Within PBEsol+DMFT, Rh2CoSn [No. 139] is found to have a theoretical E_gap of 0.00 eV. Within PET-OMat-S (machine-learned potential), Ti3Te2Se [R32] (remark: without LO-TO splitting) is found to have a highest-frequency Γ mode without LO–TO splitting of 273 cm-1. C14H10In2Cl4O4 [No. 2] was studied in r2SCAN+D3(BJ) (remark: doubtful), where its effective mass of electrons equals 3.73 m0. Cu5Fe [No. 65] was studied in DFT (PBEsol) (remark: doubtful: two programs disagree under PBEsol), where its total magnetic moment per atom equals 0.45 Bohr magnetons per atom. indium orthotantalate [No. 63] (biaxial ε_∥ = -2.4%, (001) plane) was studied in DFT (PBEsol), where its theoretical minimum direct energy gap equals 3.294 eV. Within r2SCAN+rVV10, C3H3N7S3 [No. 2] (at 3 GPa) (remark: doubtful) is found to have an effective mass of electrons of 0.87 m0. Sr2CaMgCl8 [No. 65] (biaxial ε_∥ = +2%, (100) plane) was studied in MACE-MPA-0 (machine-learned potential), where its E(ε) − E(0) equals 4.449 meV atom⁻¹ and its mean in-plane normal stress in the tension-positive convention equals 1.140 GPa. SrNiH6 [No. 166] was studied in DFT-LDA, where its mean atomic volume equals 8.5 Å^3/atom. Within EV93, V3Mo2Cr4 [No. 164] (+3% [1-100]/[11-20] shear strain) is found to have a density of electronic states g(E) within roughly 0.2 eV on either side of the Fermi level of 0.567 states/eV per atom. Within r2SCAN meta-GGA, In5GaN3As3 [No. 8] is found to have a mean N-site bond distance (CN = 4) of 2.216 Å. Within rVV10, MnCoSe2 [No. 115] (remark: doubtful) is found to have a total magnetic moment per atom of 0.36 Bohr magnetons per atom. Ti2VS4Te2 [No. 156] (lattice fixed to that of W2VS4Te2) was studied in r2SCAN+D3(BJ), where its density of electronic states g(E) within roughly 0.2 eV on either side of the Fermi level equals 0.428 states/eV per atom, its degree of spin polarisation around E_F equals -23.54 % and its largest local spin magnetic moment μ_spin equals 0.974 Bohr magnetons. Within optPBE-vdW, Mn2CoGe [P4/mmm] is found to have a lowest optical phonon frequency at Γ (imaginary shown as negative) of 174.0 cm-1. manganese fluorotitanate [No. 2] was studied in DFT (PBEsol), where its Debye temperature derived from elastic moduli equals 329.1 K. Within HSE06 hybrid DFT, ZrNbCu2Sn4 [No. 8] is found to have a theoretical E_gap of 0.00 eV. TlIF6 [No. 166] was studied in PET-MAD-S 1.6 (machine-learned potential), where its bulk modulus K equals 18 GPa.